Simulation summary

PBEsol gives AlNbO4 (space group Cmmm) a shear sound speed (polycrystalline) of 4.904 km/s and a Debye characteristic temperature from elastic data of 746.3 K.
HSE06+D3(BJ) predicts that ZrS<sub>2</sub> (space group R-3m) (at a pressure of 2 GPa) has a calculated E<sub>g</sub> (direct) of 2.118 eV.
EV93 gives Mn<sub>3</sub>Ge (space group I4/mmm) ((100)-plane biaxial strain: -0.5%) (remark: not the ground state) a magnetic moment per atom of 1.2 Bohr magnetons per atom. In the lab, unstrained Mn3Ge (D0_22, I4/mmm) shows a saturation moment per atom of 0.23 μB (298 K, composition Mn3.4Ge).
PBEsol+SOC predicts that Fe<sub>2</sub>Ni<sub>2</sub>Tl (space group R-3m) has a magnetic moment per atom of 1.3 Bohr magnetons per atom.